Computed values

DFT (PBEsol) run on ThTl3, slab model of the (111) surface, approx. thickness 11 Å, Y instead of the outermost Th finished: average nearest-neighbor distance ⟨dNN⟩ = 3.220 Å, thickness between the outermost atoms = 8.508 Å, first-neighbor distance from a substitutional site to the film's host atoms = 3.146 Å